| formula | symmetry | system | functional | remark | energy of formation [eV] |
|---|---|---|---|---|---|
| ordered Ga0.5Al0.5As | P3m1 | neutral V_Al, under -0.8% of biaxial strain in the (0001) plane, 36-atom cell, from the pure elements | DFT (PBEsol) | - | 3.56 |
| 2H-AgGaO2 | - | neutral Ga_i, 32-atom cell, from the pure elements | PET-OMat-S (machine-learned potential) | - | 2.24 |
| ordered Mg0.5Cd0.5Se | R3m | neutral Cd_Mg, 28-atom cell, from the pure elements | DFT-LDA | doubtful: it includes the strain energy of another functional's geometry | 1.27 |
| potassium copper oxide (KCu3O2) | R-3m | neutral Cu_i, 24-atom cell, from the pure elements | MACE-MPA-0 (machine-learned potential) | - | 0.47 |
| Al4PAs2Sb | Pmm2 | neutral P_Sb, 32-atom cell, from the pure elements | revPBE+D3(BJ) | doubtful: it includes the strain energy of another functional's geometry | -0.81 |
| InAl4P3As2 | Cm | neutral Al_As (site 1 of 2), 30-atom cell, from the pure elements | MACE-MPA-0 (machine-learned potential) | - | 2.64 |
| BaSrZrNbO6 | F-43m | neutral Zr_Sr, 40-atom cell, from the pure elements | DFT (PBE) | doubtful: it includes the strain energy of another functional's geometry | 5.60 |
| Ga3Al3P2As4 | P3m1 | neutral V_Ga (site 1 of 3), 36-atom cell, from the pure elements | DFT-LDA | doubtful: it includes the strain energy of another functional's geometry | 3.53 |
| delta-Al3Ni2 | - | neutral V_Al (6-fold site), 30-atom cell, Al-rich | DFT (PBEsol) | doubtful | 3.21 |
| potassium tantalum oxide (K3TaO8) | I-42m | neutral V_K (4-fold site), 24-atom cell, from the pure elements | MACE-MPA-0 (machine-learned potential) | - | 3.50 |
| potassium titanium fluoride (K2TiF6) | P-3m1 | neutral V_F, 27-atom cell, from the pure elements | DFT (PBEsol) | - | 5.15 |
| WMo3N4 | P-3m1 | neutral W vacancy, 32-atom cell, from the pure elements | RPBE | doubtful: it includes the strain energy of another functional's geometry | -1.45 |
| zirconium oxide (ZrO2) | Pca21 | neutral V_O (4-fold site), 24-atom cell, O-rich | DFT (PBEsol) | - | 6.03 |
| TaSiC2 | R3m | neutral V_Si, 28-atom cell, from the pure elements | SevenNet-0 (machine-learned potential) | - | 5.04 |
| B2TaNbO8 | I-4m2 | neutral Nb-on-Ta antisite, 48-atom cell, from the pure elements | DFT (PBE) | - | 0.64 |
| ordered Si0.5Ge0.375Sn0.125 | P3m1 | neutral V_Si (next to 1 Ge and 3 Si), 32-atom cell, from the pure elements | DFT-LDA | - | 0.92 |